First-principles data

According to r²SCAN, the (110) face of tetragonal Ta5As4 (I4/m, No. 87) (TaAs termination above As) has a surface energy of 1.04 J/m².
At the r²SCAN+rVV10 level, the (01-12) face of rhombohedral Bi10Se3 (R-3m, No. 166) (Se termination above Bi, Bi, Bi and Bi) shows a surface energy of 0.60 J/m².
At the r²SCAN level, the (100) face of orthorhombic Nb5Sr5O17 (Pnnm, No. 58) (O (out of 5 O) termination above 4 O (out of 5 O) and O) shows a surface energy of 1.26 J/m².
At the r²SCAN level, the (211) face of A15 V3Sb (V termination above VSb) shows a surface energy of 2.16 J/m².